Simulation summary

Compound, Symmetry, Theory, Volumetric mass density [g cm⁻³]
RuVCl6, C2, r2SCAN+U+rVV10, 3.37